{"formula": "CaScFe4", "sg": "#216", "xc": "MACE-MPA-0 (machine-learned potential)", "lowest optical-branch frequency at the BZ center (negative for an imaginary mode) [cm-1]": 145.2}
{"formula": "TaVS5", "sg": "#107", "xc": "PET-MAD-S 1.6 (machine-learned potential)", "lowest optical-branch frequency at the BZ center (negative for an imaginary mode) [cm-1]": -89.73}
{"formula": "rock-salt ScN", "sg": "#225", "case": "[110] axis strained by +2.4%, remaining dimensions unchanged", "xc": "PET-MAD-S 1.6 (machine-learned potential)", "lowest optical-branch frequency at the BZ center (negative for an imaginary mode) [cm-1]": 327.9}
{"formula": "wurtzite GaSb", "sg": "#186", "case": "+2.4% uniaxial deformation along [11-20]", "xc": "r2SCAN", "lowest optical-branch frequency at the BZ center (negative for an imaginary mode) [cm-1]": 39.67}
{"formula": "ordered Cd0.5Hg0.5Te", "sg": "#115", "xc": "PBEsol", "lowest optical-branch frequency at the BZ center (negative for an imaginary mode) [cm-1]": 25.72}
{"formula": "Sn2Si3CGe4", "sg": "#160", "xc": "PET-OMAD-S (machine-learned potential)", "lowest optical-branch frequency at the BZ center (negative for an imaginary mode) [cm-1]": 43.30}
{"formula": "Hg2ZnTe3", "sg": "C2", "xc": "PBEsol", "lowest optical-branch frequency at the BZ center (negative for an imaginary mode) [cm-1]": 27.04}
{"formula": "ordered Ge0.5Si0.5S2", "sg": "#82", "case": "[001] axis strained by +3%, remaining dimensions unchanged", "xc": "PBE", "lowest optical-branch frequency at the BZ center (negative for an imaginary mode) [cm-1]": 95.90}